Calculated properties

Crystal; Space group; System; Method; Remark; Result; lab value
Sr6LiMgIn4; C2/m; -1% uniaxial strain along [100]; HSE06; -; near-Fermi-level density of states (DOS, window half-width ≈ 0.4 eV) 0.606 states/eV per atom; -
Ge3Zr5; P6_3/mcm; +1% biaxial strain in the (0001) plane; r²SCAN; -; "near-Fermi-level density of states (DOS, window half-width ≈ 0.4 eV) 0.489 states/eV per atom; energy difference ΔE with respect to the unstrained lattice 3.838 meV/atom; mean biaxial stress (tension positive) 3.124 GPa"; -
MnB2 (manganese diboride); P6/mmm; -; mTASK; -; "near-Fermi-level density of states (DOS, window half-width ≈ 0.4 eV) 0.087 states/eV per atom; maximum spin magnetic moment on a single atom 3.283 μ_B"; ordered moment 2.6 μB (for Mn, 77 K)
Cd5HgO6; C2/m; -0.8% biaxial strain in the (001) plane; PBEsol; -; "near-Fermi-level density of states (DOS, window half-width ≈ 0.4 eV) 0.287 states/eV per atom; energy difference ΔE with respect to the unstrained lattice 1.063 meV/atom; mean biaxial stress (tension positive) -1.459 GPa"; -
Al2C3MgNb6; Cc; -; HSE06; -; near-Fermi-level density of states (DOS, window half-width ≈ 0.4 eV) 0.307 states/eV per atom; -
Co3Si; Pm-3m; no spin; PBEsol; -; "near-Fermi-level density of states (DOS, window half-width ≈ 0.4 eV) 1.543 states/eV per atom; energy relative to the ferromagnetically initialized state 5.06 meV per Co atom"; -
Fe2CoPd9; P4/mmm; -; BEEF-vdW; -; "near-Fermi-level density of states (DOS, window half-width ≈ 0.4 eV) 1.128 states/eV per atom; spin polarisation of the electronic states near the Fermi level -55.71 %; maximum spin magnetic moment on a single atom 3.295 μ_B"; -
CoMoTi3V3; Fmm2; -; HSE06; -; near-Fermi-level density of states (DOS, window half-width ≈ 0.4 eV) 0.790 states/eV per atom; -
Ag3Fe3Mn2Pt4; P2/m; -; HSE06; -; "near-Fermi-level density of states (DOS, window half-width ≈ 0.4 eV) 0.261 states/eV per atom; spin polarisation of the electronic states near the Fermi level -22.75 %; maximum spin magnetic moment on a single atom 4.308 μ_B"; -
Mo3TaW2; I4/mmm; -; MVS; -; near-Fermi-level density of states (DOS, window half-width ≈ 0.4 eV) 0.416 states/eV per atom; -
AgCoNiSb4; C2/m; +1% biaxial strain in the (010) plane; r²SCAN; -; near-Fermi-level density of states (DOS, window half-width ≈ 0.4 eV) 0.519 states/eV per atom; -
BiP2Sc3; P6_3/mmc; -4.5% uniaxial strain along [0001]; optB88-vdW; doubtful: the average over energy may be far from the value at the Fermi level itself, and can even change the other way; near-Fermi-level density of states (DOS, window half-width ≈ 0.4 eV) 0.376 states/eV per atom; -